ordered In$_{0.25}$Al$_{0.75}$Sb (space group Pmm2), +0.8% axial strain in the [100] direction / PBEsol / E$_{strain}$: 0.430 meV per atom / stress along the uniaxial loading direction (positive for tension): 0.565 GPa